Calculated properties

formula; space group; case; functional; remark; result
Bi₃S₄; #166; -; rVV10; -; electronic density of states near the Fermi level (within about 0.4 eV) 0.356 states/eV per atom
TiAl₂; #139; Hg-on-Al substitution (HgAl), substituted fraction x = 1/18; TM; -; electronic density of states near the Fermi level (within about 0.4 eV) 0.638 states/eV per atom
Ca₂RuGa₃; #194; -; DFT (r2SCAN); -; electronic density of states near the Fermi level (within about 0.4 eV) 0.518 states/eV per atom
NbCrN; P4/nmm; Al substituting for Cr, 1 in 8; HISS; -; electronic density of states near the Fermi level (within about 0.4 eV) 0.207 states/eV per atom
Nb₆BiSb; #200; -; DFT-PBEsol; -; "electronic density of states near the Fermi level (within about 0.4 eV) 0.680 states/eV per atom; energy of mixing ΔE_mix (reference states: Nb₃Bi and Nb₃Sb, both in space group Pm3̄n) 3.170 meV/atom"
Ca2CoC2N2; C2/c; Cu substituting for Co, 1 in 4; DFT (r2SCAN); -; electronic density of states near the Fermi level (within about 0.4 eV) 0.210 states/eV per atom
A15 Ta₃Au; -; In-on-Au substitution (InAu), substituted fraction x = 1/8; r²SCAN+rVV10; -; electronic density of states near the Fermi level (within about 0.4 eV) 1.018 states/eV per atom
Pd4NiAlP; P4/mmm; Cu substituting for Pd, 1 in 16; DFT (r2SCAN); -; electronic density of states near the Fermi level (within about 0.4 eV) 0.270 states/eV per atom
Ti₆W₃CoNi₂; #65; -; DFT-PBEsol; -; "electronic density of states near the Fermi level (within about 0.4 eV) 0.902 states/eV per atom; Hill-averaged shear modulus GH 63.70 GPa; E_VRH 171.8 GPa; max. Γ phonon freq. (computed cell) 311.1 cm⁻¹; energy of mixing ΔE_mix (reference states: Ti₂WCo and Ti₂WNi, both in space group P4/mmm) 0.169 meV/atom; VRH Poisson's ratio 0.348"
La₅Ni₅Cu₂; #12; Ca-on-La substitution (CaLa) (11-fold site), substituted fraction x = 1/15; r²SCAN+SOC; -; electronic density of states near the Fermi level (within about 0.4 eV) 0.657 states/eV per atom
Au₃Bi₅Sb; #157; neutral Bi vacancy (VBi) (12-fold site), cell size N_atoms = 27; DFT-PBEsol; -; electronic density of states near the Fermi level (within about 0.4 eV) 0.490 states/eV per atom
VSi₂ (vanadium disilicide); #153; -; MS-PBEl; -; electronic density of states near the Fermi level (within about 0.4 eV) 0.445 states/eV per atom
YMn₂B₂; #139; neutral Mn vacancy (VMn), cell size N_atoms = 25; DFT-PBEsol; -; "electronic density of states near the Fermi level (within about 0.4 eV) 0.766 states/eV per atom; spin polarization ratio near the Fermi energy -2.48 %; total spin moment per cell 0.546 μ_B; maximum atom-resolved spin moment 0.319 μ_B"
WTi2C2Si; P3m1; Zr substituting for Ti (site 3 of 4), 1 in 16; DFT-PBEsol; doubtful: the cells may differ in a second way, such as a distortion that only some of them made, so their differences needn't come from the stated change; electronic density of states near the Fermi level (within about 0.4 eV) 0.379 states/eV per atom
MgSc2Ni; P4/mmm; -; DFT-PBEsol; -; electronic density of states near the Fermi level (within about 0.4 eV) 0.828 states/eV per atom
PtAg₃; #187; -; OFR2; -; electronic density of states near the Fermi level (within about 0.4 eV) 0.337 states/eV per atom
AlB2-type molybdenum diboride; -; -; LDA (VWN); -; electronic density of states near the Fermi level (within about 0.4 eV) 0.489 states/eV per atom
ZrPt₂Ag; #139; Cu-on-Pt substitution (CuPt), substituted fraction x = 1/16; HSE03; -; electronic density of states near the Fermi level (within about 0.4 eV) 0.321 states/eV per atom
Hf₄ZrSe₅Te₅; #156; neutral Hf vacancy (VHf) (site 2 of 4), cell size N_atoms = 45; r²SCAN+D3(BJ); -; electronic density of states near the Fermi level (within about 0.4 eV) 0.182 states/eV per atom
ZrCu₄Al₈; #71; neutral Al vacancy (VAl) (14-fold site), cell size N_atoms = 26; DFT (r2SCAN); -; electronic density of states near the Fermi level (within about 0.4 eV) 0.276 states/eV per atom
V₃S₅; #1; neutral S vacancy (Vac_S) (site 2 of 10), cell size N_atoms = 32; DFT-PBEsol; -; "electronic density of states near the Fermi level (within about 0.4 eV) 0.464 states/eV per atom; spin polarization ratio near the Fermi energy 6.86 %; total spin moment per cell 0.399 μ_B; maximum atom-resolved spin moment 0.376 μ_B"
Hf₂PdNi₃Al₂; #156; neutral Ni antisite on the Al site (NiAl) (next to 6 Ni), cell size N_atoms = 32; mBEEF; -; electronic density of states near the Fermi level (within about 0.4 eV) 0.561 states/eV per atom
TaSn₄S₆Se₄; #156; N-on-S substitution (NS) (site 6 of 6), substituted fraction x = 1/18; rVV10; -; electronic density of states near the Fermi level (within about 0.4 eV) 0.343 states/eV per atom
rhombohedral nickel carbide; -; -; hybrid DFT (HSE06); -; electronic density of states near the Fermi level (within about 0.4 eV) 0.357 states/eV per atom